Simulation summary

## near-interfacial V_O defect with one S atom added, a-HfO2 on a-SiO2, 1.2 Å deep in a-HfO2, measured from interface 1
HSE06 hybrid DFT results
remark: one site in one model; the passivant doesn't stay bonded at the defect; the defect moves or rebonds away from this site; includes a wider rearrangement of the stack; an unsure charge correction; this method missed its lab check
(+6/+4) charge transition level above the a-HfO2 VBM: 1.81 eV